Compound & Case & Functional & Remark & Areal number density of film Hf to electrode Sr contacts [per nm²] & Minimum distance between Hf in the film and Sr in the electrode [Å] & Mean contact distance d(Hf_film–Sr_electrode) [Å] \\
\hline
a shorted capacitor of polar (Pca21) Hf0.5Zr0.5O2 (001) between SrO-ended SrVO3(001) electrodes & 8 cation planes thick, ordered alloy, cubic perovskite SrVO3 strained to fit the film, abrupt single-domain model, polarization counted from cubic fluorite, at the interface that the polarization points toward & r2SCAN+rVV10 & not checked against measurements; the electrode is strained by up to 6.8% & 15.1 & 3.55 & 3.67 \\